Pt5InBi in P4/mmm / r²SCAN / spectral reflectance R(λ) at 450 nm 60 % / spectral reflectance R(λ) at 550 nm 66 % / spectral reflectance R(λ) at 633 nm 67 % / spectral reflectance R(λ) at 650 nm 67 %
Ba7PdAu4 in Cm / r²SCAN / ΔEf -0.6 eV atom⁻¹
Pd2PtAg5 in Immm / r²SCAN / N_4d(EF) of Pd in states/(eV·Pd atom) 0.45 / N_5d(EF) of Pt in states/(eV·Pt atom) 0.78 / N_4d(EF) of Ag in states/(eV·Ag atom) 0.036
MgCo2(PO4)2 in P21/c / r²SCAN+U / ΔEf -2.4 eV atom⁻¹
La2PdSi3 in Imm2 / r²SCAN / real part ε1 of the complex permittivity for 633 nm light 4.1 / ε2 at 633 nm 17
Ca2PtAl4Ge2 in I4/mmm / r²SCAN / resistivity–mean free path product along the worst axis 138 ×10⁻¹⁶ Ω m²
Tl4Pr3DyS8 in R-3m / r²SCAN+rVV10 / VBM-referenced center of mass of the occupied S 3p partial DOS -2.43 eV
Sc3PdAu2 in P4/mmm / r²SCAN / absorptive part of the interband relative permittivity at 0.5 eV 63 / absorptive part of the interband relative permittivity at 0.75 eV 25 / absorptive part of the interband relative permittivity at 1 eV 11 / absorptive part of the interband relative permittivity at 1.25 eV 5.5 / absorptive part of the interband relative permittivity at 1.5 eV 5.0 / absorptive part of the interband relative permittivity at 2 eV 4.5
PrNi2Bi2 in P4/nmm / r²SCAN / theoretical density 10.3 g/cm3
Mg2CrWO6 in P1 / r²SCAN+U / B0 196 GPa
HfTiIr6 in P4/mmm / r²SCAN / average Bader volume per Hf atom 10.8 Å^3 / average Bader volume per Ti atom 8.4 Å^3 / average Bader volume per Ir atom 16.6 Å^3
Lu2ZnO4 in Fd-3m / r²SCAN / average Bader volume per Lu atom 11.5 Å^3 / average Bader volume per Zn atom 12.1 Å^3 / average Bader volume per O atom 14.7 Å^3